We ran MACE-MPA-0 (machine-learned potential) on Hg1 Mg2 O4 Zn1 in Imm2 and found that its V/N is 11.9 Å³ per atom.
When Ag1 Sb1 Se2 in P4/mmm (+1.5% uniaxial strain along [110]) is calculated with PBEsol, the density of states within about 0.2 eV of the Fermi energy is 0.275 states/eV per atom, the Fermi velocity averaged over the Fermi surface is 4.398 10⁵ m/s, the E$_{strained}$ − E$_{unstrained}$ is 1.624 meV/atom and the uniaxial stress (tension positive) is 1.577 GPa.
We ran PBEsol on cubic perovskite CsCdF3 and found that its cell parameter a is 4.458 Å, its ρ is 5.667 g/cm³, its mean distance to the closest neighbouring atom is 2.413 Å, its shortest bond length from Cd to its first coordination sphere is 2.229 Å and its longest center-to-vertex distance in the Cd coordination polyhedron is 2.229 Å. As measured, it has a = 4.465 Å (cubic perovskite) and a density of 5.639 g/cm³ (perovskite (cubic), 298 K, X-ray).
We ran r2SCAN+D3(BJ) on WMoS4 in Cm (-3.6% biaxial strain in the (100) plane, other dimensions held) and found that its hole conductivity effective mass (directional harmonic mean) is 0.819 m0, its E$_{strained}$ − E$_{unstrained}$ is 48.74 meV/atom and its mean in-plane stress (negative in compression) is -12.84 GPa.
When ordered In$_{0.5}$Ga$_{0.5}$Se in P-6m2 is calculated with PBE+D3(BJ), the G$_{VRH}$ is 16.67 GPa, the Young's modulus (Voigt–Reuss–Hill average) is 41.97 GPa, the elastic modulus C$_{11}$ is 75.31 GPa, the elastic modulus C$_{12}$ is 21.97 GPa and the elastic modulus C$_{13}$ is 11.12 GPa.
We ran MACE-MPA-0 (machine-learned potential) on C2 Cd2 Co3 Ni3 in P4mm (remark: without LO-TO splitting) and found that its highest-frequency Γ mode without LO–TO splitting is 512 cm⁻¹.
We ran SevenNet-l3i5+D3(BJ) (machine-learned potential) on Al1 Ga1 In4 S3 Se3 in Cm (-2% biaxial strain in the (001) plane) (remark: doubtful: it relaxed to a cell whose proportions differ from the given one's by over 8%) and found that its E$_{strained}$ − E$_{unstrained}$ is 4.659 meV/atom and its mean in-plane stress (negative in compression) is -1.659 GPa.
When Ta2W2Ge3Si5 in Pm (+2.4% uniaxial strain along [001]) is calculated with r2SCAN, the computed band gap is 0.00 eV.